According to LAK on r2SCAN geometries, the 60 Ga atoms in a-InGaO (In:Ga = 1:5) (defect-free, melt-quenched sample 7) (remark: such values missed their lab check; a learned potential made the glass) has a mean absolute ⁷¹Ga quadrupolar coupling constant C_Q over all sites of 17.0 MHz, an average absolute ⁷¹Ga NQCC (C_Q) across the 26 sites bonded to 4 O atoms of 18.2 MHz, an average absolute ⁷¹Ga NQCC (C_Q) across the 29 sites bonded to 5 O atoms of 16.4 MHz and an average absolute ⁷¹Ga NQCC (C_Q) across the 5 sites bonded to 6 O atoms of 14.8 MHz.